compound, functional, remark, E_segr vs the solute in its ground-state site in bulk Ir (<0 = bound) [eV]
grain boundary diffusion of Co along the Σ5 (310)[001] symmetric tilt grain boundary in fcc Ir, r2SCAN, this method missed its lab check, -0.12